Within r2SCAN shifted to the HSE06 gap, RbEr$_2$Cu$_3$Se$_5$ (rubidium erbium copper selenide) (Cmcm) is found to have a refractive index at 589 nm (along a) of 2.95, a refractive index at 589 nm (along b) of 2.95 and a refractive index at 589 nm (along c) of 3.14.

AgCuScF6 (C2/c) was studied in r2SCAN shifted to the HSE06 gap, where its refractive index at 589 nm (at 44° from c) equals 1.51, its refractive index at 589 nm (along b) equals 1.60 and its refractive index at 589 nm (at 46° from a) equals 1.62.

SrTe3S6 (Cmc21) was studied in r2SCAN+rVV10 shifted to the HSE06 gap, where its refractive index at 589 nm (along a) equals 5.03, its refractive index at 589 nm (along b) equals 3.77 and its refractive index at 589 nm (along c) equals 4.16.

UK$_2$O$_3$S (Immm) was studied in r2SCAN shifted to the HSE06 gap+SOC, where its refractive index at 589 nm (along a) equals 1.99, its refractive index at 589 nm (along b) equals 2.20 and its refractive index at 589 nm (along c) equals 1.88.

CuCrF$_5$ (copper chromium fluoride) (C2/c) was studied in r2SCAN+U shifted to the HSE06 gap, where its refractive index at 589 nm (along c) equals 1.54, its refractive index at 589 nm (perpendicular to the bc plane) equals 1.57 and its refractive index at 589 nm (along b) equals 1.61.

Within r2SCAN shifted to the HSE06 gap, KEuO$_2$ (potassium europium oxide) (P6$_3$/mmc) is found to have a refractive index at 589 nm (across c) of 1.91 and a refractive index at 589 nm (along c) of 1.75.

Within r2SCAN+rVV10 shifted to the HSE06 gap, Ag2SiTe2Se (Cmc21) is found to have a refractive index at 589 nm (along a) of 3.65, a refractive index at 589 nm (along b) of 3.18 and a refractive index at 589 nm (along c) of 3.17.

Within r2SCAN+rVV10 shifted to the HSE06 gap, C15H17NO5S2 (P21) is found to have a refractive index at 589 nm (at 38° from a) of 1.69, a refractive index at 589 nm (along b) of 1.79 and a refractive index at 589 nm (at 28° from c) of 2.06.